Calculated properties

We ran r2SCAN on ordered Al0.75In0.25 (Pm-3m) (remark: doubtful: it includes the strain energy of another functional's geometry) and found that its enthalpy of mixing ΔH_mix with respect to pure Fm-3m aluminum and Fm-3m indium is 172.5 meV atom⁻¹.